Calculated properties

LaRhPdGa2 [I-4m2], Ag substituting for Pd, 1 in 5 | optB88-vdW | electronic DOS in a window of about ±0.4 eV centered on the Fermi energy 0.696 states/eV per atom
Ta5Ga2C3 [R-3m], point defect Cl_C (site 2 of 2), doped with 11.1% chlorine | DFT (PBEsol) | electronic DOS in a window of about ±0.4 eV centered on the Fermi energy 0.392 states/eV per atom